DFT results

Si: the Si(001) surface with 2 N, 1 O and 1 H added, and 1 Si removed, structure 83b3d5 was studied in PBEsol, where its ΔE vs. initial structure equals -0.07 eV.